Calculations on a ScMnPt2(1 0 0) slab (I4/mmm) (6.1 Å thick) with r2SCAN+rVV10 yield a density of states within about 0.2 eV of the Fermi level of 0.530 states/eV per atom, a spin polarisation near the Fermi level of -11.93 % and a largest spin moment on one atom of 4.482 μB. Calculations on a La4Pd2Ag5(1 0 0) slab (P2/m) (14.8 Å thick) with r²SCAN yield a density of states within about 0.2 eV of the Fermi level of 0.775 states/eV per atom. Calculations on CuIn (I4/m) with HISS yield a density of states within about 0.2 eV of the Fermi level of 0.287 states/eV per atom. Calculations on a Sc2SnN(11-20) slab (R-3m) (9.8 Å thick) with r2SCAN+D3(BJ) yield a density of states within about 0.2 eV of the Fermi level of 0.474 states/eV per atom. Calculations on a TiRuCoAl(1 1 0) slab (F-43m) (6.3 Å thick) with r²SCAN (remark: doubtful: the k-mesh, or the interpolation on it, may be too coarse) yield a density of states within about 0.2 eV of the Fermi level of 0.732 states/eV per atom. With LDA, we obtain for the (100) surface of YScCu (P4/nmm) (11.1 Å film) a density of states within about 0.2 eV of the Fermi level of 1.363 states/eV per atom. With LDA, we obtain for RhPdBi4 (P4/mmm) a density of states within about 0.2 eV of the Fermi level of 0.446 states/eV per atom. With HSE06, we obtain for the (010) surface of Ti2NbB4 (Immm) (8.1 Å film) a density of states within about 0.2 eV of the Fermi level of 0.282 states/eV per atom. Calculations on a UFe2CSi(1 0 0) slab (Cmcm) (7.3 Å thick) with r²SCAN (remark: doubtful: the cells may be in different spin or electronic states, so their differences needn't come from the stated change) yield a density of states within about 0.2 eV of the Fermi level of 0.880 states/eV per atom, a spin polarisation near the Fermi level of -14.05 % and a largest spin moment on one atom of 2.398 μB. With HSE06, we obtain for a TiNb2Mo3(0 1 0) slab (Amm2) (4.6 Å thick) a density of states within about 0.2 eV of the Fermi level of 0.951 states/eV per atom. Calculations on a Sr3Cu2Sn4(0 0 1) slab (C2/m) (9.1 Å thick) with vdW-DF-cx yield a density of states within about 0.2 eV of the Fermi level of 0.332 states/eV per atom. With optPBE-vdW, we obtain for Hf2Ru (P4/mmm) a density of states within about 0.2 eV of the Fermi level of 0.720 states/eV per atom.